Calculated properties

According to r²SCAN, the (010) surface of Li2SnTeO6 (Pnn2) (ending in O over 2 O) has a surface formation energy of 1.49 J/m^2. According to r2SCAN+rVV10 with HSE06 band edges, Cl vacancy in Na3DyCl6 (P21/c) (site 4e at 0.25 0.69 0.42, in the growth that favours it most) has a defect formation enthalpy with the Fermi energy at midgap of -0.33 eV. At the r²SCAN level, the calcium bismuth oxide Ca₃BiO₆ (R3̄, #148) shows a N(EF) including spin-orbit coupling of 0.67 per eV per atom. At the r2SCAN with HSE06 band edges level, a calcium interstitial in calcium vanadium oxide CaV₂O₆ (C2/m, #12) (optimal growth conditions for forming the defect) (remark: further charges may be stable) shows a defect formation enthalpy with the Fermi energy at midgap of -0.26 eV. At the r2SCAN+rVV10 with HSE06 band edges level, a molybdenum vacancy defect in ordered W₀.₅Mo₀.₅S₂ (Amm2, #38) (remark: further charges may be stable) shows a (-1/0) CTL above the VBM of 0.45 eV, a (-1/0) CTL below the CBM of 1.08 eV, a (-2/-1) CTL above the VBM of 0.87 eV, a (-2/-1) CTL below the CBM of 0.66 eV, a (-3/-2) CTL above the VBM of 1.39 eV and a (-3/-2) CTL below the CBM of 0.14 eV. At the HSE level, lanthanum on the calcium site in calcium bismuth tantalum oxide CaBi₂Ta₂O₉ (Cmc2₁, #36) (remark: further charges may be stable) shows a (0/+1) CTL above the VBM of 4.25 eV and a (0/+1) CTL below the CBM of 0.00 eV. According to r²SCAN, the (1 0 0) filled beta-Mn-type Mo₃Pd₂N surface (terminated by Mo over Pd) has a surface formation energy of 2.71 J/m^2. According to r²SCAN, the (-112) surface of TiSn4O10 (P-1) (ending in 5 O over Ti2Sn8O10) has a change in distance of the outermost O atoms from the slab midplane on relaxation of 0.04 Å. At the r2SCAN+rVV10 level, the (0 1 2) C₇H₆NNaO₃S₂ surface (P2₁2₁2₁, #19) (terminated by H over H, H and NaHOS) shows a change in distance of the outermost H atoms from the slab midplane on relaxation of -0.26 Å. At the r2SCAN with HSE06 band edges level, an oxygen vacancy defect in cristobalite-type BPO₄ (optimal growth conditions for forming the defect) (remark: further charges may be stable) shows a charge-state +2 formation energy (EF at the VB maximum) of -3.76 eV, a charge-state +1 formation energy (EF at the VB maximum) of -1.48 eV and a charge-state 0 formation energy (EF at the VB maximum) of 1.35 eV. According to r²SCAN, a (0 0 1)-oriented surface of lithium bismuth palladium oxide Li₈Bi₂PdO₁₀ (C2/m, #12) (terminated by Li over O) has a surface formation energy of 0.60 J/m^2. At the r2SCAN with HSE06 band edges level, Al on Hf's site in BaHf(BO3)2 (R-3c) (remark: further charges may be stable) shows an unpaired-electron count n_unp at a net charge of 0 of 1 and an unpaired-electron count n_unp at a net charge of -1 of 0.00. According to r2SCAN+rVV10 with HSE06 band edges, interstitial Sb in Sb2Se3 (C2/m) (in the growth that favours it most) (remark: further charges may be stable) has a charge-state +3 formation energy (EF at the VB maximum) of -0.07 eV and a charge-state +2 formation energy (EF at the VB maximum) of 0.74 eV. According to HSE, zirconium on the lanthanum site in La₂SiO₄Se (Pbcm, #57) (Wyckoff 4d, x = 0.38, y = 0.54, z = 0.25) has a (-3/-2) CTL above the VBM of 3.51 eV and a (-3/-2) CTL below the CBM of 0.24 eV. According to r²SCAN, carbon on the nitrogen site in aluminum nitride AlN (remark: C_N(+4) may not be converged) has a (+1/+4) CTL above the VBM of -0.43 eV. According to r2SCAN+rVV10, the (2 0 1) BiSbS₃ surface (Pnma, #62) (terminated by S over Bi, from the bulk band edges) has an IP of 5.67 eV.